Relaxed structures from a DFT study of an ordered monolayer of the carboxylic acid C11H5F17O2 (R-COOH → RCOO* + ½ H2, R = 1H,1H,2H,2H-perfluorodecyl) on bare ZrN(100)

They can include metastable forms, forms that only their symmetry keeps from distorting, and reference structures, such as a clean host or a free molecule. Many lattices were held, and may come from another functional. Learned potentials proposed many of the starting structures, and made any amorphous part.

A slab (22 C, 34 F, 8 H, 20 N, 4 O and 20 Zr atoms), relaxed in rev-vdW-DF2 with the first 20 atoms held:
108
Lattice="-3.5906 6.2836 0 -6.2836 -3.5906 0 0 0 42" pbc="T T F"
Zr -6.732 -1.347 1
N -4.488 -0.898 1
Zr -2.244 -0.449 1
N 0 0 1
N -7.181 0.898 1
Zr -4.937 1.346 1
N -2.693 1.795 1
Zr -7.63 3.142 1
N -5.386 3.591 1
Zr -3.142 4.04 1
N -6.732 -1.347 3.289
Zr -4.488 -0.898 3.289
N -2.244 -0.449 3.289
Zr 0 0 3.289
Zr -7.181 0.898 3.289
N -4.937 1.346 3.289
Zr -2.693 1.795 3.289
N -7.63 3.142 3.289
Zr -5.386 3.591 3.289
N -3.142 4.04 3.289
Zr -6.729 -1.33 5.576
N -4.491 -0.899 5.643
Zr -2.263 -0.443 5.577
N -0.001 -0.001 5.619
N -7.183 0.9 5.629
Zr -4.934 1.346 5.59
Zr -7.614 3.139 5.569
N -5.385 3.592 5.637
Zr -3.148 4.02 5.57
N -2.691 1.793 5.652
N -6.706 -1.362 7.845
N -2.231 -0.421 7.847
N -7.647 3.116 7.829
N -3.173 4.05 7.834
Zr -3.592 6.281 7.759
Zr -4.479 -0.906 7.913
Zr -7.186 0.892 7.889
N -4.935 1.347 7.911
Zr -2.685 1.814 7.926
Zr -5.4 3.589 7.904
O -7.493 0.554 10.013
O -4.092 -1.195 10.085
O -2.334 2.187 10.135
O -5.758 3.899 10.059
C -3.061 -1.692 10.655
C -7.983 -0.431 10.667
H -5.908 0.593 11.657
H -4.472 5.607 11.665
C -2.859 -1.414 12.13
C -7.768 -0.38 12.168
H -3.391 -0.486 12.376
H -4.463 4.012 12.438
C -4.956 4.996 12.447
H -5.685 -0.966 12.469
C -6.295 -0.051 12.463
H -8.402 0.441 12.544
H -1.823 2.282 12.641
H -6.913 4.053 12.713
F -4.791 1.386 13.572
F -9.679 2.749 13.597
C -1.037 -0.568 13.748
C -6.009 0.734 13.733
F -6.957 1.716 13.934
F -1.956 0.426 14.013
F -4.875 -1.029 14.799
F -3.501 3.916 14.768
C -5.893 -0.136 15.022
C -4.525 4.795 15.004
F -5.694 4.085 15.099
F -7.065 -0.835 15.157
F -4.486 1.375 16.214
F -9.471 2.749 16.232
C -5.617 0.622 16.365
C -4.282 5.532 16.367
F -1.788 0.02 16.623
F -6.676 1.45 16.604
F -4.44 -1.218 17.343
F -3.039 3.718 17.321
C -5.418 -0.309 17.619
C -4.043 4.595 17.607
F -5.194 3.897 17.842
F -6.592 -0.969 17.854
F -8.672 2.29 18.739
F -3.75 0.961 18.752
C -5.007 0.456 18.929
C -3.643 5.372 18.915
F -0.929 0.115 19.107
F -5.879 1.483 19.133
F -4.32 -1.593 19.972
F -2.922 3.353 19.977
C -5 -0.436 20.224
C -3.636 4.491 20.216
F -6.292 -0.738 20.547
F -4.925 4.156 20.517
F -2.99 0.375 21.239
F -7.952 1.776 21.257
C -4.329 0.249 21.463
C -3.005 5.198 21.464
F -6.283 -3.453 21.634
F -4.872 1.49 21.639
F -4.014 -1.781 22.716
F -2.624 3.188 22.73
C -4.493 -0.522 22.816
C -3.162 4.424 22.815
F -5.785 -0.569 23.204
F -4.459 4.32 23.176
F -3.783 0.135 23.764
F -8.788 1.525 23.776

A slab (22 C, 34 F, 8 H, 20 N, 4 O and 20 Zr atoms), relaxed in rev-vdW-DF2 with the first 20 atoms held:
108
Lattice="-3.5906 6.2836 0 -6.2836 -3.5906 0 0 0 42" pbc="T T F"
Zr -6.732 -1.347 1
N -4.488 -0.898 1
Zr -2.244 -0.449 1
N 0 0 1
N -7.181 0.898 1
Zr -4.937 1.346 1
N -2.693 1.795 1
Zr -7.63 3.142 1
N -5.386 3.591 1
Zr -3.142 4.04 1
N -6.732 -1.347 3.289
Zr -4.488 -0.898 3.289
N -2.244 -0.449 3.289
Zr 0 0 3.289
Zr -7.181 0.898 3.289
N -4.937 1.346 3.289
Zr -2.693 1.795 3.289
N -7.63 3.142 3.289
Zr -5.386 3.591 3.289
N -3.142 4.04 3.289
Zr -6.731 -1.344 5.57
Zr -2.248 -0.433 5.589
N -0.003 0.001 5.636
N -7.18 0.899 5.636
Zr -4.934 1.331 5.593
N -2.692 1.799 5.644
Zr -7.64 3.144 5.573
N -5.387 3.591 5.617
Zr -3.133 4.038 5.57
N -4.489 -0.9 5.654
N -6.729 -1.339 7.781
N -7.61 3.12 7.831
Zr -5.385 3.591 7.772
N -3.164 4.063 7.831
Zr -4.485 -0.905 7.928
N -2.246 -0.447 7.91
Zr -0.01 0.003 7.894
Zr -7.181 0.897 7.898
N -4.936 1.345 7.922
Zr -2.698 1.807 7.912
O -6.001 -3.216 10.008
O -4.583 -1.46 10.137
O -7.38 0.497 10.06
O -2.408 2.246 10.063
C -5.107 -2.521 10.61
C -7.981 -0.464 10.651
H -7.481 2.397 11.561
C -8.227 3.142 11.901
C -7.765 -0.597 12.144
H -6.879 -1.25 12.239
H -3.164 1.641 12.194
H -9.072 2.564 12.302
H -3.179 -1.667 12.626
H -7.479 0.374 12.566
C -2.668 2.358 12.87
C -4.031 -2.261 12.992
H -3.417 3.108 13.168
H -4.774 -1.565 13.411
F -6.053 2.357 13.647
F -1.306 0.622 13.74
C -2.296 1.534 14.085
C -7.132 3.104 14.102
F -8.121 2.194 14.442
F -3.402 0.804 14.47
F -6.885 -0.663 14.998
F -5.53 4.483 15.156
C -1.799 2.338 15.331
C -6.702 3.821 15.414
F -2.714 3.324 15.572
F -4.08 -1.548 15.721
F -0.788 0.447 16.35
F -5.738 1.825 16.298
C -1.603 1.503 16.645
C -6.511 2.891 16.662
F -2.828 1.037 17.031
F -7.742 2.442 17.044
F -5.981 -0.963 17.541
F -4.544 3.881 17.575
C -7.257 -1.317 17.864
C -5.839 3.598 17.895
F -2.915 -1.519 18.135
F -7.987 -0.188 18.093
F -0.318 0.234 18.929
F -5.248 1.545 18.95
C -0.937 1.424 19.193
C -5.849 2.744 19.214
F -2.22 1.181 19.588
F -7.143 2.524 19.586
F -5.166 -1.27 20.033
F -3.807 3.646 20.086
C -6.466 -1.483 20.39
C -5.107 3.417 20.426
F -7.062 -0.28 20.649
F -5.715 4.613 20.693
F -4.478 1.38 21.509
F -9.444 2.763 21.488
C -6.462 -2.32 21.718
C -5.112 2.567 21.742
F -1.461 1.048 22.126
F -6.399 2.32 22.123
F -4.42 -1.402 22.623
F -3.103 3.511 22.692
C -5.713 -1.649 22.92
C -4.397 3.237 22.964
F -6.311 -0.493 23.281
F -5.021 4.378 23.328
F -5.757 -2.501 23.972
F -4.445 2.369 24.004

A slab (22 C, 34 F, 8 H, 20 N, 4 O and 20 Zr atoms), relaxed in rev-vdW-DF2 with the first 20 atoms held:
108
Lattice="-3.5906 6.2836 0 -6.2836 -3.5906 0 0 0 42" pbc="T T F"
Zr -6.732 -1.347 1
N -4.488 -0.898 1
Zr -2.244 -0.449 1
N 0 0 1
N -7.181 0.898 1
Zr -4.937 1.346 1
N -2.693 1.795 1
Zr -7.63 3.142 1
N -5.386 3.591 1
Zr -3.142 4.04 1
N -6.732 -1.347 3.289
Zr -4.488 -0.898 3.289
N -2.244 -0.449 3.289
Zr 0 0 3.289
Zr -7.181 0.898 3.289
N -4.937 1.346 3.289
Zr -2.693 1.795 3.289
N -7.63 3.142 3.289
Zr -5.386 3.591 3.289
N -3.142 4.04 3.289
Zr -6.729 -1.328 5.572
N -4.491 -0.9 5.64
Zr -2.261 -0.444 5.573
N 0 0 5.62
N -7.183 0.9 5.645
Zr -4.938 1.345 5.589
N -2.692 1.793 5.637
Zr -7.613 3.137 5.573
N -5.384 3.592 5.638
Zr -3.146 4.022 5.576
N -6.705 -1.357 7.835
N -2.231 -0.423 7.842
Zr -0.001 0.002 7.759
N -7.647 3.112 7.83
N -3.169 4.056 7.849
Zr -4.476 -0.895 7.908
Zr -7.189 0.881 7.917
N -4.937 1.343 7.91
Zr -2.688 1.805 7.905
Zr -5.394 3.596 7.903
O -2.393 2.187 10.048
O -4.18 -1.302 10.065
O -7.515 0.535 10.12
O -5.856 3.773 10.058
C -6.954 4.151 10.592
C -1.874 3.173 10.677
H -8.113 2.739 11.594
H -3.965 2.262 11.75
C -7.356 3.493 11.888
C -2.057 3.164 12.188
H -6.503 2.938 12.295
H -5.128 -1.185 12.47
C -3.539 2.925 12.521
H -4.11 3.867 12.485
H -7.943 0.495 12.634
H -1.458 2.318 12.568
C -4.351 -1.825 12.918
H -3.566 -1.167 13.32
F -6.123 -3.251 13.636
F -5.041 1.531 13.679
C -3.842 2.216 13.834
C -4.965 -2.607 14.062
F -2.881 1.269 14.121
F -7.693 2.685 14.481
F -4.996 4.059 14.758
F -6.338 -0.872 14.881
C -4.012 3.153 15.074
F -2.836 3.836 15.241
C -5.331 -1.711 15.285
F -4.226 -0.956 15.583
F -5.517 1.713 16.245
F -0.605 0.403 16.318
C -4.381 2.449 16.43
C -5.767 -2.453 16.591
F -3.352 1.612 16.748
F -8.349 2.989 16.956
F -5.611 4.305 17.307
F -7.032 -0.61 17.438
C -4.638 3.413 17.649
C -6.071 -1.504 17.807
F -3.482 4.091 17.917
F -4.925 -0.827 18.118
F -6.328 2.125 18.744
F -1.534 0.859 18.864
C -5.097 2.672 18.962
C -6.564 -2.252 19.101
F -4.207 1.676 19.235
F -9.32 2.984 19.359
F -5.923 4.705 19.929
F -7.291 -0.198 20.083
C -5.194 3.592 20.233
C -6.605 -1.341 20.38
F -3.932 3.969 20.593
F -5.323 -1.018 20.724
F -7.198 2.719 21.21
F -2.324 1.398 21.375
C -5.873 2.902 21.469
C -0.998 1.588 21.627
F -5.288 1.687 21.688
F -0.41 0.379 21.869
F -2.721 -1.346 22.671
F -7.695 0.07 22.782
C -5.779 3.704 22.809
C -7.18 -1.168 22.949
F -4.501 3.817 23.229
F -5.901 -1.062 23.366
F -6.481 3.033 23.753
F -1.61 1.785 23.907

A slab (22 C, 34 F, 8 H, 24 N, 4 O and 24 Zr atoms), relaxed in rev-vdW-DF2 with the first 24 atoms held:
116
Lattice="-1.7953 8.9766 0 -6.2836 -3.5906 0 0 0 42" pbc="T T F"
N -4.488 -0.898 1
Zr -2.244 -0.449 1
N 0 0 1
Zr -4.937 1.347 1
N -2.693 1.795 1
Zr -0.449 2.244 1
N -5.386 3.591 1
Zr -3.142 4.039 1
N -0.898 4.488 1
Zr -5.835 5.835 1
N -3.591 6.284 1
Zr -1.347 6.732 1
Zr -4.488 -0.898 3.289
N -2.244 -0.449 3.289
Zr 0 0 3.289
N -4.937 1.347 3.289
Zr -2.693 1.795 3.289
N -0.449 2.244 3.289
Zr -5.386 3.591 3.289
N -3.142 4.039 3.289
Zr -0.898 4.488 3.289
N -5.835 5.835 3.289
Zr -3.591 6.284 3.289
N -1.347 6.732 3.289
Zr -3.156 4.024 5.549
Zr -2.251 -0.435 5.566
N -0.004 0.004 5.615
Zr -4.924 1.341 5.558
N -2.69 1.797 5.642
Zr -0.448 2.229 5.555
Zr -7.616 3.163 5.562
N -5.383 3.589 5.639
N -0.898 4.486 5.626
Zr -5.842 5.834 5.555
N -3.591 6.283 5.623
N -4.491 -0.9 5.663
N -4.949 1.319 7.833
N -0.475 2.269 7.814
N -3.125 4.067 7.818
Zr -0.905 4.503 7.759
N -5.803 5.827 7.817
Zr -3.576 6.298 7.768
Zr -4.5 -0.913 7.928
N -2.258 -0.446 7.891
Zr -2.7 1.798 7.901
N -7.621 3.139 7.904
Zr -5.375 3.592 7.898
Zr -1.795 8.964 7.865
O -6.007 -3.225 9.967
O -4.813 -1.318 10.148
O -3.042 2.146 10.069
O -4.956 3.365 10.088
C -5.434 -2.319 10.646
C -3.972 2.784 10.665
F -2.796 7.484 11.212
C -5.538 -2.467 12.148
C -3.935 2.811 12.179
H -6.799 4.39 12.183
H -5.749 1.604 12.322
H -4.236 0.661 12.381
H -6.371 -1.825 12.486
H -2.891 2.762 12.521
H -4.393 3.744 12.537
C -2.621 8.033 12.47
H -4.628 -2.056 12.601
F -1.836 -0.017 12.64
C -4.717 1.596 12.708
C -7.527 5.069 12.658
F -4.111 6.259 12.95
F -1.936 5.886 13.185
C -2.932 6.808 13.398
H -7.313 5.067 13.74
F -6.655 0.147 14.188
C -4.789 1.623 14.222
F -4.623 -0.709 14.484
F -5.51 2.726 14.644
C -5.445 0.337 14.814
F -3.531 1.732 14.777
C -3.066 7.027 14.952
F -1.949 -0.795 15.204
F -3.216 4.675 15.228
F -5.116 5.838 15.24
F -1.811 7.148 15.48
C -3.813 5.828 15.653
F -5.75 -2.109 16.375
C -5.675 0.289 16.36
F -1.392 2.582 16.35
F -6.43 1.365 16.728
C -6.411 -1.014 16.858
F -4.457 0.372 16.969
C -3.833 5.839 17.224
F -3.92 3.462 17.447
F -5.855 4.554 17.372
F -4.466 6.982 17.626
F -2.555 5.853 17.694
C -4.575 4.593 17.846
C -6.502 -1.145 18.422
F -0.372 0.061 18.432
F -2.27 1.214 18.424
F -5.238 -1.202 18.929
C -1.001 1.174 18.918
F -0.844 3.557 18.91
C -4.646 4.571 19.41
F -6.658 3.25 19.588
F -4.743 2.176 19.684
F -5.316 5.677 19.844
F -3.384 4.583 19.925
C -5.379 3.321 20.012
F -3.134 -0.255 20.525
C -1.099 1.036 20.476
F -3.032 7.611 20.576
F -6.129 -2.605 21.012
C -1.863 -0.237 20.976
F -1.754 2.122 20.98
F -5.377 3.443 21.36
F -1.885 -0.213 22.329

A slab (22 C, 34 F, 8 H, 24 N, 4 O and 24 Zr atoms), relaxed in rev-vdW-DF2 with the first 24 atoms held:
116
Lattice="2.693 9.8743 0 -5.386 3.5906 0 0 0 42" pbc="T T F"
N 0 0 1
N -2.693 1.795 1
Zr -0.449 2.244 1
Zr -3.142 4.04 1
N -0.898 4.488 1
Zr 1.347 4.937 1
N -3.591 6.284 1
Zr -1.346 6.732 1
N 0.898 7.181 1
N -1.795 8.977 1
Zr 0.449 9.425 1
Zr -2.244 11.221 1
Zr 0 0 3.289
Zr -2.693 1.795 3.289
N -0.449 2.244 3.289
N -3.142 4.04 3.289
Zr -0.898 4.488 3.289
N 1.347 4.937 3.289
Zr -3.591 6.284 3.289
N -1.346 6.732 3.289
Zr 0.898 7.181 3.289
Zr -1.795 8.977 3.289
N 0.449 9.425 3.289
N -2.244 11.221 3.289
Zr -0.467 2.255 5.557
N -5.385 3.59 5.619
Zr -3.124 4.028 5.557
N -0.894 4.495 5.629
Zr 1.34 4.954 5.563
N -3.593 6.285 5.619
Zr -1.331 6.74 5.575
N 0.904 7.188 5.638
N -1.803 8.973 5.641
Zr 0.432 9.423 5.578
Zr -2.239 11.207 5.566
N -0.005 11.664 5.637
Zr -0.002 0.001 7.761
N -0.427 2.233 7.833
N -3.164 4.054 7.833
N 1.325 4.914 7.825
Zr -3.59 6.283 7.758
N -2.225 11.246 7.83
Zr -2.68 1.807 7.907
Zr -0.903 4.479 7.896
N -1.352 6.733 7.897
Zr 0.892 7.18 7.908
Zr -1.799 8.984 7.912
N 0.45 9.431 7.905
O -2.44 2.235 10.086
O -1.199 4.132 10.066
O 1.306 6.95 10.063
O -2.255 9.2 10.066
C -1.91 3.251 10.655
C -3.165 9.877 10.653
C -2.223 3.47 12.12
H -2.433 7.867 12.075
H -3.286 3.771 12.151
C -3.118 9.944 12.164
H -2.33 10.685 12.394
H 0.403 11.184 12.445
H -1.641 4.322 12.497
H 1.325 6.774 12.54
F 0.28 1.937 12.576
C -2.792 8.59 12.825
C -2.061 2.229 13.008
F -0.482 8.971 13.238
H -3.686 8.171 13.31
C -0.664 2.115 13.582
H -2.755 2.28 13.856
C -1.701 8.74 13.86
F 2.304 9.649 13.861
F -1.325 6.404 13.992
F -0.311 3.285 14.228
C -0.515 0.925 14.597
F -1.947 9.832 14.667
C -1.545 7.502 14.791
F -3.547 4.738 14.905
F 0.796 7.679 15.228
F 1.024 10.726 15.331
F -2.74 7.341 15.442
C -4.713 4.602 15.618
F -1.565 12.15 15.761
C -0.41 7.573 15.869
F -0.073 5.231 16.046
F 0.485 2.109 16.399
C -4.56 3.346 16.552
F -0.62 8.686 16.625
C -0.32 6.328 16.818
F -2.229 3.441 17.03
F 2.33 9.4 17.179
F -3.374 9.915 17.287
F -1.516 6.169 17.456
C -3.444 3.453 17.658
C 0.804 6.416 17.913
F -0.978 10.97 18.057
F -3.583 4.62 18.346
F 0.437 4.097 18.393
F 0.725 7.613 18.561
C -0.803 12.155 18.708
F -1.177 1.731 18.815
C 0.702 5.288 19.004
F -2.389 8.218 19.081
F -1.871 12.377 19.531
C -2.215 2.146 19.595
F -0.328 5.603 19.844
C -3.392 8.702 19.867
F -1.916 3.364 20.135
F 0.031 9.773 20.33
F -3.022 9.918 20.368
F -3.971 6.509 20.667
C 0.367 11.002 20.78
C -3.536 7.722 21.078
F -1.117 1.052 21.385
F -2.319 7.574 21.652
F -0.544 11.404 21.691
F 0.995 4.615 22.004

A slab (24 N and 24 Zr atoms), relaxed in rev-vdW-DF2 with the first 24 atoms held:
48
Lattice="2.693 9.8743 0 -5.386 3.5906 0 0 0 42" pbc="T T F"
N 0 0 1
N -2.693 1.795 1
Zr -0.449 2.244 1
Zr -3.142 4.039 1
N -0.898 4.488 1
Zr 1.346 4.937 1
N -3.591 6.284 1
Zr -1.347 6.732 1
N 0.898 7.181 1
N -1.795 8.977 1
Zr 0.449 9.425 1
Zr -2.244 11.221 1
Zr 0 0 3.289
Zr -2.693 1.795 3.289
N -0.449 2.244 3.289
N -3.142 4.04 3.289
Zr -0.898 4.488 3.289
N 1.346 4.937 3.289
Zr -3.591 6.284 3.289
N -1.346 6.732 3.289
Zr 0.898 7.181 3.289
Zr -1.795 8.977 3.289
N 0.449 9.425 3.289
N -2.244 11.221 3.289
N 0 0 5.606
N -2.693 1.795 5.606
Zr -0.449 2.245 5.577
Zr -3.142 4.039 5.577
N -0.898 4.489 5.606
Zr 1.346 4.937 5.576
N -3.591 6.284 5.606
Zr -1.347 6.732 5.576
N 0.898 7.181 5.607
N -1.796 8.977 5.606
Zr 0.449 9.426 5.576
Zr -2.244 11.221 5.576
Zr 0 0 7.778
Zr -2.693 1.796 7.778
Zr -0.898 4.488 7.778
Zr -3.591 6.284 7.778
Zr 0.897 7.181 7.778
Zr -1.795 8.977 7.778
N -0.449 2.244 7.922
N -3.142 4.04 7.921
N 1.347 4.938 7.921
N -1.346 6.733 7.921
N 0.449 9.425 7.921
N -2.245 11.221 7.921

A slab (22 C, 34 F, 8 H, 24 N, 4 O and 24 Zr atoms), relaxed in rev-vdW-DF2 with the first 24 atoms held:
116
Lattice="5.386 -3.5906 0 5.386 8.0789 0 0 0 42" pbc="T T F"
N 2.693 -1.795 1
Zr 4.937 -1.347 1
N 0 0 1
Zr 2.244 0.449 1
N 4.488 0.898 1
Zr 6.732 1.346 1
N 1.795 2.693 1
Zr 4.04 3.142 1
N 6.284 3.591 1
Zr 8.528 4.04 1
N 3.591 5.386 1
Zr 5.835 5.835 1
Zr 2.693 -1.795 3.289
N 4.937 -1.347 3.289
Zr 0 0 3.289
N 2.244 0.449 3.289
Zr 4.488 0.898 3.289
N 6.732 1.346 3.289
Zr 1.795 2.693 3.289
N 4.04 3.142 3.289
Zr 6.284 3.591 3.289
N 8.528 4.04 3.289
Zr 3.591 5.386 3.289
N 5.835 5.835 3.289
N 5.383 -3.589 5.642
N 2.695 -1.797 5.649
Zr 4.941 -1.362 5.583
Zr 2.228 0.444 5.594
N 4.487 0.897 5.622
Zr 6.745 1.336 5.576
N 1.791 2.686 5.638
Zr 4.023 3.151 5.564
N 6.283 3.592 5.623
Zr 8.544 4.043 5.578
N 3.595 5.392 5.634
Zr 5.834 5.852 5.589
N 4.952 -1.321 7.846
Zr 4.485 0.896 7.768
N 4.06 3.132 7.821
Zr 6.279 3.591 7.766
N 8.505 4.012 7.829
Zr 5.386 -3.586 7.922
Zr 2.694 -1.794 7.921
Zr 7.188 -0.883 7.914
N 2.247 0.448 7.913
N 6.711 1.357 7.851
Zr 8.962 1.787 7.906
N 5.833 5.83 7.894
O 2.246 2.982 10.098
O 10.299 4.686 10.084
O 3.404 4.929 10.061
O 8.414 5.937 10.073
C 3.035 3.838 10.621
C 9.265 5.174 10.648
H 4.105 1.483 11.546
C 3.611 3.578 11.992
H 8.15 4.027 12.003
H 4.592 4.077 12.028
C 8.956 4.784 12.075
H 5.269 7.029 12.226
C 3.733 2.099 12.382
H 8.519 5.649 12.594
H 2.761 1.683 12.69
H 2.981 4.108 12.723
C 10.149 4.206 12.833
H 5.498 -3.086 13.062
F 6.013 2.229 13.064
F 4.928 -0.379 13.292
C 4.722 1.981 13.527
F 8.851 2.504 13.857
C 9.691 3.572 14.128
C 4.76 0.603 14.243
F 6.15 5.675 14.303
F 4.442 2.926 14.489
F 6.995 -0.121 14.713
F 3.54 0.409 14.828
F 8.956 4.465 14.882
C 5.481 6.645 15.013
F 0.95 -0.382 15.211
C 5.909 0.451 15.325
F 6.274 1.676 15.784
F 4.95 -1.584 16.077
F 4.109 5.123 16.223
C 5.083 6.06 16.408
C 5.511 -0.434 16.553
F 6.589 4.217 16.6
F 2.092 1.841 16.861
F 9.967 3.485 17.172
C 6.262 5.395 17.204
F 7.345 6.226 17.171
F 4.589 0.249 17.294
C 6.715 -0.808 17.49
F 7.472 0.305 17.702
F 5.257 -2.262 18.702
C 5.906 5.099 18.707
F 4.662 4.542 18.769
C 6.273 -1.37 18.888
F 6.669 2.85 18.966
F 8.188 4.469 19.043
F 2.298 0.304 19.071
C 6.919 4.121 19.402
F 5.893 6.274 19.4
F 3.169 2.269 19.625
F 5.815 -0.335 19.653
C 2.04 1.5 19.668
C 6.841 4.137 20.965
C 1.722 1.215 21.174
F 8.876 2.891 21.229
F 0.517 0.613 21.303
F 6.989 1.776 21.42
F 5.533 4.078 21.356
F 7.391 5.298 21.424
F 2.675 0.393 21.668
C 7.596 2.957 21.66
F 1.723 2.356 21.895
F 7.598 3.174 22.996

A slab (24 N and 24 Zr atoms), relaxed in rev-vdW-DF2 with the first 24 atoms held:
48
Lattice="5.386 -3.5906 0 5.386 8.0789 0 0 0 42" pbc="T T F"
N 2.693 -1.795 1
Zr 4.937 -1.347 1
N 0 0 1
Zr 2.244 0.449 1
N 4.488 0.898 1
Zr 6.732 1.346 1
N 1.795 2.693 1
Zr 4.039 3.142 1
N 6.284 3.591 1
Zr 8.528 4.039 1
N 3.591 5.386 1
Zr 5.835 5.835 1
Zr 2.693 -1.795 3.289
N 4.937 -1.346 3.289
Zr 0 0 3.289
N 2.244 0.449 3.289
Zr 4.488 0.898 3.289
N 6.732 1.347 3.289
Zr 1.795 2.693 3.289
N 4.039 3.142 3.289
Zr 6.284 3.591 3.289
N 8.528 4.04 3.289
Zr 3.591 5.386 3.289
N 5.835 5.835 3.289
N 2.693 -1.795 5.614
Zr 4.937 -1.346 5.581
N 0 0 5.614
Zr 2.244 0.449 5.579
N 4.488 0.898 5.614
Zr 6.732 1.347 5.58
N 1.796 2.693 5.615
Zr 4.04 3.142 5.58
N 6.284 3.59 5.614
Zr 8.528 4.04 5.581
N 3.59 5.386 5.614
Zr 5.835 5.835 5.58
Zr 2.693 -1.795 7.783
Zr 4.489 0.898 7.783
Zr 1.795 2.693 7.783
Zr 6.285 3.591 7.782
Zr 10.77 4.488 7.783
Zr 3.59 5.385 7.783
N 4.937 -1.346 7.922
N 2.244 0.449 7.92
N 6.733 1.346 7.921
N 4.039 3.142 7.92
N 8.528 4.04 7.922
N 5.834 5.834 7.921

A slab (24 N and 24 Zr atoms), relaxed in rev-vdW-DF2 with the first 24 atoms held:
48
Lattice="-1.7953 8.9766 0 -6.2836 -3.5906 0 0 0 42" pbc="T T F"
N -4.488 -0.898 1
Zr -2.244 -0.449 1
N 0 0 1
Zr -4.937 1.347 1
N -2.693 1.795 1
Zr -0.449 2.244 1
N -5.386 3.591 1
Zr -3.142 4.039 1
N -0.898 4.488 1
Zr -5.835 5.835 1
N -3.591 6.284 1
Zr -1.347 6.732 1
Zr -4.488 -0.898 3.289
N -2.244 -0.449 3.289
Zr 0 0 3.289
N -4.937 1.347 3.289
Zr -2.693 1.795 3.289
N -0.449 2.244 3.289
Zr -5.386 3.591 3.289
N -3.142 4.039 3.289
Zr -0.898 4.488 3.289
N -5.835 5.835 3.289
Zr -3.591 6.284 3.289
N -1.347 6.732 3.289
N -4.488 -0.897 5.608
Zr -2.243 -0.449 5.567
N 0 0 5.607
Zr -4.937 1.347 5.566
N -2.693 1.795 5.608
Zr -0.449 2.244 5.566
N -5.385 3.591 5.607
Zr -3.141 4.039 5.566
N -0.897 4.488 5.607
Zr -5.835 5.835 5.567
N -3.591 6.283 5.607
Zr -1.346 6.733 5.567
Zr -4.488 -0.899 7.772
Zr -2.693 1.796 7.772
Zr -5.387 3.591 7.771
Zr -0.897 4.49 7.772
Zr -3.59 6.283 7.771
Zr -1.795 8.975 7.772
N -2.245 -0.449 7.911
N -4.936 1.346 7.911
N -0.449 2.244 7.91
N -3.141 4.039 7.911
N -5.835 5.835 7.911
N -1.346 6.732 7.913

A slab (22 C, 34 F, 8 H, 28 N, 4 O and 28 Zr atoms), relaxed in rev-vdW-DF2 with the first 28 atoms held:
124
Lattice="-6.2836 8.0789 0 -6.2836 -3.5906 0 0 0 42" pbc="T T F"
Zr -6.732 -1.347 1
N -4.488 -0.898 1
Zr -2.244 -0.449 1
N 0 0 1
N -7.181 0.898 1
Zr -4.937 1.346 1
N -2.693 1.795 1
N -9.874 2.693 1
Zr -7.63 3.142 1
N -5.386 3.591 1
Zr -3.142 4.039 1
Zr -10.323 4.937 1
N -8.079 5.386 1
Zr -5.835 5.835 1
N -6.732 -1.347 3.289
Zr -4.488 -0.898 3.289
N -2.244 -0.449 3.289
Zr 0 0 3.289
Zr -7.181 0.898 3.289
N -4.937 1.346 3.289
Zr -2.693 1.795 3.289
Zr -9.874 2.693 3.289
N -7.63 3.142 3.289
Zr -5.386 3.591 3.289
N -3.142 4.039 3.289
N -10.323 4.937 3.289
Zr -8.079 5.386 3.289
N -5.835 5.835 3.289
Zr -6.725 -1.354 5.591
N -4.482 -0.898 5.613
Zr -2.238 -0.462 5.571
Zr -9.434 0.465 5.574
N -7.187 0.901 5.61
Zr -4.944 1.36 5.59
N -2.693 1.797 5.609
N -9.872 2.696 5.631
Zr -7.626 3.158 5.59
Zr -10.328 4.926 5.588
N -8.081 5.387 5.632
Zr -5.834 5.832 5.573
N -6.284 8.071 5.64
N -5.385 3.599 5.651
Zr -4.503 -0.893 7.799
N -2.271 -0.43 7.818
N -9.401 0.438 7.841
Zr -7.169 0.904 7.782
Zr -2.691 1.798 7.772
N -5.838 5.827 7.79
N -6.737 -1.348 7.927
N -4.93 1.358 7.913
Zr -9.871 2.696 7.9
N -7.621 3.147 7.914
Zr -5.367 3.602 7.935
N -10.332 4.936 7.903
Zr -8.088 5.38 7.894
Zr -6.292 8.072 7.909
O -10.089 2.331 10.048
O -6.68 7.651 10.044
O -8.037 5.84 10.063
O -4.98 3.985 10.158
F -4.336 -0.372 10.543
C -7.558 6.897 10.581
C -4.288 4.921 10.676
F -6.071 -1.963 11.652
C -1.779 -0.737 11.937
C -4.272 -0.455 11.946
H -1.819 0.356 11.915
H -9.551 5.742 11.945
F -6.572 0.147 12.117
H -9.108 0.94 12.123
C -3.878 4.866 12.14
C -3.122 -1.331 12.372
C -5.703 -0.883 12.393
F -4.102 0.845 12.376
H -10.131 2.306 12.526
F -6.888 4.576 12.527
H -4.893 2.99 12.557
H -7.288 7.089 12.676
C -4.657 3.936 13.064
H -3.156 -1.413 13.467
F -1.878 1.927 13.496
C -5.963 4.526 13.546
C -5.838 -1.266 13.91
H -4.051 3.707 13.952
F -5.798 5.831 14.002
F -5.347 -2.535 14.066
F -6.742 2.425 14.309
F -8.831 4.401 14.293
C -7.307 -1.22 14.465
F -5.081 -0.414 14.665
F -7.623 0.073 14.747
C -6.574 3.72 14.73
C -7.938 4.211 15.31
F -1.24 0.184 15.377
F -3.608 1.727 15.547
F -9.321 2.284 15.62
C -1.252 1.497 15.752
F -5.663 3.734 15.756
F -7.73 5.41 15.933
C -8.603 3.207 16.33
C -2.609 1.809 16.479
F -6.513 -1.867 16.627
F -10.313 4.838 16.659
F -7.639 2.558 17.041
F -2.56 3.08 16.969
F -5.303 6.249 17.246
F -2.924 -0.44 17.272
C -9.566 3.919 17.34
F -5.354 0.775 17.402
C -2.966 0.864 17.672
C -10.545 2.941 18.08
C -4.388 1.096 18.29
F -8.806 4.563 18.273
F -9.886 1.781 18.371
F -2.045 1.062 18.659
F -4.555 2.378 18.678
F -11.471 4.833 19.217
F -7.161 6.593 19.192
F -4.513 0.293 19.371
C -11.113 3.528 19.416
F -5.849 5.031 20.015
C -6.081 6.363 19.966
F -10.143 3.473 20.372
F -6.346 6.805 21.215
